Simulation summary

C9H13Ga in P-1 / r²SCAN+rVV10 / distance to the next valence band: 0.18 eV
Sr2PtO4 in I41/acd / r²SCAN / distance to the next valence band: 0.00 eV
KLiTlBr3 in P21/m / r²SCAN+rVV10 / distance to the next valence band: 0.10 eV
RbCr2RhO8 in C2/m / r²SCAN / distance to the next valence band: 0.33 eV
TlPaWO6 in Imma / r²SCAN / distance to the next valence band: 0.15 eV
RbV2SbO8 in C2/m / r²SCAN / distance to the next valence band: 0.26 eV
RbHPO3F in P21/c / r²SCAN / distance to the next valence band: 0.00 eV
BaSc2(SeO3)4 in P-1 / r²SCAN / distance to the next valence band: 0.25 eV